Simulation summary

We ran r²SCAN, quasi-harmonic to first order on hexagonal AlRhO₃ in P6₃/mmc, #194 and found that its mean Grüneisen parameter at 300 K by r2SCAN is 1.18, its thermal pressure coefficient at 300 K by r2SCAN is 3.28 MPa/K, its thermal expansion along a at 300 K by r2SCAN is 2.5 10⁻⁶/K, its thermal expansion along b at 300 K by r2SCAN is 2.5 10⁻⁶/K and its thermal expansion along c at 300 K by r2SCAN is 8.9 10⁻⁶/K.
We ran DFT-r2SCAN on Ga5AsTe4 in R3m and found that its computed Kane energy of the transition across the least direct gap is 2.92 eV.
We ran r²SCANh on tetragonal ZnTiMoO₆ in P-42₁m, #113 and found that its computed band gap is 2.66 eV.
When monoclinic Na₄NiRuO₆ in C2, #5 is calculated with r²SCAN+U, the density is 4.45 g/cm³ and the energy above competing phases is 25 meV/atom.
We ran an optimally tuned hybrid (PBE-based, with a spin-orbit correction) on rhombohedral KRhSe₂ in R-3m, #166 and found that its computed excess of the least direct gap over the band gap, by the optimally tuned hybrid is 0.14 eV.
We ran DFT-r2SCAN on the MnP-type platinum monogermanide(210) surface and found that its work function is 5.01 eV.
We ran DFT-r2SCAN on trigonal Sn₂Sb₂Te₂Se₃ in P-3m1, #164 and found that its energy of formation is -0.29 eV per atom.
When monoclinic Bi₆TeO₁₂ in C2/m, #12 is calculated with DFT-r2SCAN, the density is 7.24 g/cm³, the energy above competing phases is 85 meV/atom and the cohesive energy is 3.84 eV/atom.
We ran DFT-PBEsol on tetragonal PaNi₂Ge₂ in I4/mmm, #139 and found that its density is 10.55 g/cm³ and its states at Fermi level is 0.57 per eV per atom.
When trigonal Ba₂CaO₃ in P-3m1, #164 is calculated with DFT-r2SCAN, the volume is 18.6 Å³ per atom.
When cubic Zr₄RhH₁₂ in Im-3m, #229 is calculated with DFT-r2SCAN, the energy of formation is -0.25 eV per atom.
We ran r²SCAN, harmonic on CsK2Fe8Te8 in Immm and found that its lowest optical phonon at Γ (negative if imaginary) by r2SCAN is 18 cm⁻¹, its highest phonon at Γ without the LO shift by r2SCAN is 241 cm⁻¹, its lowest phonon among the waves that double the cell (negative if imaginary) by r2SCAN is 8 cm⁻¹, its most imaginary phonon (negative, or 0 if there is none) by r2SCAN is 0 cm⁻¹, its top of the phonon spectrum by r2SCAN is 242 cm⁻¹ and its mean phonon frequency by r2SCAN is 125 cm⁻¹.
When triclinic K₃MoO₄ in P-1, #2 is calculated with r²SCAN+U, the shear modulus is 21 GPa and the Young's modulus is 54 GPa.
We ran vdW-DF-cx on Ge2Se3 in P-3m1 and found that its density is 5.84 g/cm³, its energy above competing phases is -3 meV/atom and its states at Fermi level is 0.40 per eV per atom.
We ran DFT-r2SCAN on AgAl4 in R-3m and found that its density is 4.43 g/cm³, its energy above competing phases is 10 meV/atom, its cohesive energy is 3.45 eV/atom and its states at Fermi level is 0.31 per eV per atom.
We ran Boltzmann equation in r²SCAN+U on triclinic KNiO₂ in P-1, #2 (temperature: 300) and found that its mean width of the phonons, as a share of their frequency, at 300 K by the Boltzmann equation in r2SCAN+U is 1.70 % and its share of the lattice thermal conductivity that is tunnelling between modes at 300 K by the Boltzmann equation in r2SCAN+U is 16.00 %.
When trigonal BaSr₇Ga₄Nb₄O₂₄ in P3m1, #156 is calculated with PBE0, the energy of formation is -2.77 eV per atom.
We ran DFT-r2SCAN on orthorhombic Ca₃Al₄ in Immm, #71 and found that its net moment is 0.00 μB per atom.
We ran r²SCAN+rVV10 on orthorhombic CsRbMgCd₂Te₄ in Pbam, #55 and found that its net moment is 0.00 μB per atom.
When ZnInSbTe in Pca21 (temperature: 300) is calculated with derived from AMSET without the carriers' screening of phonons (r²SCAN's bands fitted to HSE06's, with spin-orbit coupling), and from the phonons' Boltzmann equation (r²SCAN), the peak figure of merit with holes at 600 K for the lattice scaled from 300 K is 0.24.
We ran DFT-PBEsol on rhombohedral ThB₂N in R-3m, #166 and found that its density is 9.49 g/cm³, its energy above competing phases is 185 meV/atom and its states at Fermi level is 0.31 per eV per atom.
We ran DD-r²SCANH with spin-orbit coupling on trigonal GeSiC₂ in P3m1, #156 and found that its excess of the least direct gap over the band gap by DD-r2SCANH is 1.68 eV.
We ran phonons at Γ and the response to a field (r²SCAN) on monoclinic Se₅S in C2, #5 (temperature: 600, bands: hse06, carriers: holes, doping: 19) and found that its static permittivity, as AMSET was given it is 7.8.
We ran PBEsol, from the optical spectrum on tetragonal TiW₆Re₃ in P4/mmm, #123 (wavelength: 633, thickness: 10) and found that its plasma energy of the free electrons is 4.54 eV.